Computed values

Boltzmann equation in the hybrid HSE06 predicts that MgBe2Te3 (Cmc21, no. 36) (temperature: 300) has a mean lattice thermal conductivity at 300 K by the Boltzmann equation in HSE06 of 17.47 W/(m K), a lattice thermal conductivity in its worst direction at 300 K by the Boltzmann equation in HSE06 of 15.97 W/(m K), a ratio of the best direction's lattice thermal conductivity to the worst's at 300 K by the Boltzmann equation in HSE06 of 1.19, a mean width of the phonons, as a share of their frequency, at 300 K by the Boltzmann equation in HSE06 of 0.46 % and a share of the lattice thermal conductivity that is tunnelling between modes at 300 K by the Boltzmann equation in HSE06 of 0.44 %.

r2SCAN+rVV10, from the optical spectrum gives Cu3TiTe4 (P-43m, no. 215) a plasma energy of the free electrons of 2.42 eV.

r2SCAN gives Li2Cd5O5 (C2/m) (remark: without scattering by electrons; metallic, and in good metals electrons carry most of the heat; the lattice part leaves out scattering by electrons, so may be too high) a lattice thermal conductivity along a at 300 K by the Boltzmann equation in r2SCAN of 3.21 W/(m K), a lattice thermal conductivity along b at 300 K by the Boltzmann equation in r2SCAN of 3.92 W/(m K), a lattice thermal conductivity along c at 300 K by the Boltzmann equation in r2SCAN of 1.70 W/(m K), a mean lattice thermal conductivity with one isotope of each element at 300 K by the Boltzmann equation in r2SCAN of 2.96 W/(m K) and a lattice thermal conductivity in its best direction at 300 K by the Boltzmann equation in r2SCAN of 3.92 W/(m K).

r2SCAN predicts that the (041) surface of W3B (Cmcm) has a surface energy of 3.33 J/m2.